DFT results

formula & space group & case & functional & result \\
\hline
YLuV$_2$Se$_8$ & I$\bar{4}$, #82 & +1.5% biaxial strain parallel to (001) & HSE12 & calculated band gap 1.16 eV \\
V3SnC2 & P63/mmc & - & r2SCAN & electronic density of states near the Fermi level (within about 0.4 eV) 0.805 states/eV per atom \\
OsGe & P2$_1$3, #198 & - & PBEsol & calculated band gap 0.35 eV \\
Nb$_2$VMn$_3$ & P4/mmm, #123 & +2% biaxial strain parallel to (110) & MACE-MPA-0 (machine-learned potential) & total energy per atom referenced to zero strain 9.142 meV/atom; ⟨σ$_∥$⟩ (tension positive) 5.088 GPa \\
K$_3$In$_2$Br$_5$ & I4/mmm, #139 & - & r2SCAN & formation energy -1.57 eV/atom \\
Pb$_2$HfGeN$_4$ & Cm, #8 & in the unit cell of Sn$_2$HfGeN$_4$ & AM05 & calculated band gap 1.66 eV \\
HfTiSe$_2$Te$_2$ & P$\bar{3}$m1, #164 & +0.5% strain applied along the [11$\bar{2}$0] axis & HSE06+D3(BJ) & electronic density of states near the Fermi level (within about 0.2 eV) 0.287 states/eV per atom; total energy per atom referenced to zero strain 0.204 meV/atom; uniaxial tensile stress (negative in compression) 0.551 GPa \\
LiRuF$_6$ & P312, #149 & - & DD-PBE0 & calculated band gap 6.03 eV \\